Simulation summary

formula & space group & case & theory & remark & ¹¹⁹Sn isotropic hyperfine parameter [MHz] & ¹¹⁹Sn dipolar hyperfine coupling T (A∥ = a$_{iso}$ + 2T) [MHz] \\
\hline
rutile SnO$_2$ & P4$_2$/mnm & Al$_\text{Sn}$, charge 0, spin 1/2, about C2v symmetry, nucleus: Sn with 6 O at 2.06 to 2.09 Å, 4.86 Å from the atom with the most spin, mean of 4 alike & hybrid DFT (HSE06) & the isotropic part lacks core polarization & 11.4 & -0.59 \\